In2SiS2Se in P-1
functional: rVV10
calculated direct band gap: 1.485 eV

Nb6WMo5 in Immm, (001) face, slab thickness = 13.6 Å
functional: r2SCAN
mean distance to the closest neighbouring atom: 2.748 Å
film thickness (nucleus to nucleus): 11.30 Å
minimum distance between any two atoms: 2.725 Å

YNiO3 in Pnma, (100) face, slab thickness = 5.5 Å
functional: r2SCAN
max. atomic spin moment ms: 0.829 μ_B

BaPtBiO6 in P312, neutral H interstitial, 27-atom cell
functional: PBEsol
average DOS within approximately ±0.4 eV of the Fermi level: 0.541 states/eV per atom